compound	symmetry	case	functional	remark	result
Fe<sub>2</sub>CoAl<sub>5</sub> intermetallic	P4/mmm, No. 123	double counting: fixed, bands: pbesol, kelvin: 600	PBEsol+DMFT at 600 K with a fixed double counting	-	relative DMFT spectral weight of the magnetic ions at the poorer gap edge (taken as 0 for no gap or a gap set by a wide band) 0.00 %
Sr<sub>3</sub>YScAs<sub>4</sub> (strontium yttrium scandium arsenide)	Pnma, No. 62	-	r2SCAN meta-GGA	-	E<sub>f</sub> -1.47 eV atom⁻¹
zinc-blende LiBr	-	-	r2SCAN, for one domain at 0 K	-	magnitude of the longitudinal piezoelectric coefficient d<sub>33</sub> along c 0.0 pC/N
SiB<sub>5</sub>C	Cm, No. 8	-	the RPA on formation and cohesion (on r2SCAN's orbitals)	-	RPA formation energy -0.03 eV atom⁻¹; RPA atomization energy per atom 5.68 eV atom⁻¹
MnNi<sub>3</sub>Si<sub>8</sub> (manganese nickel silicide)	Pm-3m, No. 221	-	r2SCAN meta-GGA	the magnetic order is undecided	net magnetization 0.09 μB per atom
Li<sub>3</sub>CuBeS<sub>3</sub> (lithium copper beryllium sulfide)	Cm, No. 8	-	HSE06 hybrid DFT	-	theoretical band gap 3.39 eV
Y2Mn2O5	C2/m	-	r2SCAN+U	-	average volume per atom 14.7 Å^3/atom
Li<sub>2</sub>NiN (lithium nickel nitride)	P-3m1, No. 164	-	r2SCAN meta-GGA	-	largest local moment 0.48 μB; saturation magnetization 0.00 T; absolute value of the spin polarization at E<sub>F</sub> 0.00 %; FM stabilisation energy against the most favourable competing order -21 meV per magnetic atom
BaAg intermetallic	Pm-3m, No. 221	-	r2SCAN meta-GGA	-	E<sub>f</sub> -0.23 eV atom⁻¹
NiZrSnO6	Pna21	-	r2SCAN+U+rVV10	-	crystal density 6.36 g/cm^3; energy relative to competing phases 154 meV/atom
Cu<sub>2</sub>SiO<sub>3</sub>	I4/mmm, No. 139	-	r2SCAN meta-GGA	-	net magnetization 0.00 μB per atom
La4BiSbO10	P-1	no spin	r2SCAN+rVV10	-	average volume per atom 15.7 Å^3/atom